Calculated properties

Crystal, Symmetry, System, Theory, D(E) averaged from about 0.4 eV below to about 0.4 eV above EF [states/eV per atom], net spin magnetization integrated over the cell [Bohr magnetons], Maximum atom-resolved spin moment [Bohr magnetons]
trigonal Ba₃CaRu₂O₉, "P-3m1, #164", "substitutional iron on the ruthenium site, 16.7% Fe-doped", r2SCAN, 0.043, 0.000, 2.378